| crystal | space group | case | theory | remark | result |
|---|---|---|---|---|---|
| Ba2TlPCl2 | P-6m2 | - | DFT (PBEsol) | - | CBM effective mass 0.35 m₀ |
| Sc3As2S(10-10) surface | P-3m1 | 13.1 Å thick film | hybrid DFT (HSE06) | - | average DOS within approximately ±0.2 eV of the Fermi level 0.390 states/eV per atom |
| La4RhPd(101) surface | P4/mcc | 7.1 Å thick film | SevenNet-l3i5 (machine-learned potential) | - | surface energy per unit area 0.35 J m⁻² |
| Ir3Si | I4/mcm | point defect Ge_Si, dopant: Ge, 12.5% | DFT (PBEsol) | - | average DOS within approximately ±0.4 eV of the Fermi level 0.589 states/eV per atom |
| Ca3AuAl3Ge2 | P31m | neutral Al vacancy, 27-atom cell | r2SCAN+SOC | - | average DOS within approximately ±0.4 eV of the Fermi level 0.253 states/eV per atom |
| TiMoAlN | P-3m1 | - | HSEsol+SOC | - | average DOS within approximately ±0.4 eV of the Fermi level 0.454 states/eV per atom |
| HfPt5Pb2 | I4/mmm | - | DFT (PBEsol) | - | average DOS within approximately ±0.4 eV of the Fermi level 0.470 states/eV per atom; Voigt–Reuss–Hill shear modulus 36.91 GPa; polycrystalline Young's modulus (Hill) 103.3 GPa; largest normal-mode wavenumber at the simulation cell's Brillouin-zone center 193.9 cm-1; νH 0.400; polycrystalline longitudinal sound velocity 3.496 km s⁻¹ |
| VMoO5 | P4/n | - | PBEsol+DMFT | - | maximum PM-phase persistent d-shell moment 0.799 Bohr magnetons; maximum instantaneous local moment of a d shell 1.589 Bohr magnetons |
| Li3YAs2(11-20) surface | P-3m1 | 12.6 Å thick film | DFT (PBEsol) | - | IP 3.77 eV |
| CsPbAs | R3m | - | PET-OMAD-S+D3(BJ) (machine-learned potential) | - | incompressibility 26 GPa |
| Hf6GaSb2 | P-62m | - | DFT (r2SCAN) | - | volume per atom 21.1 A^3/atom |
| La5Ag4Cu(101) surface | P4/mmm | 3.6 Å thick film | hybrid DFT (HSE06) | doubtful: it includes the strain energy of another functional's geometry | surface energy per unit area 1.03 J m⁻² |
| Cs2PoAt6 | Fm-3m | (111) surface, 6.9 Å film | HISS | - | IP 6.34 eV |
| InGa6P7 | R3m | neutral point defect In_P (site 4 of 7), 42-site supercell, all Δμ = 0 relative to the elemental phases | DFT (r2SCAN) | doubtful | defect formation energy 3.29 eV |
| tetragonal YC2 | - | point defect Lu_Y, 1-in-8 replacement | DFT (r2SCAN) | - | ΔE_sub 0.21 eV |
| Sc2Se3 | Fddd | - | PET-MAD-S 1.6 (machine-learned potential) | - | volume per atom 24.2 A^3/atom |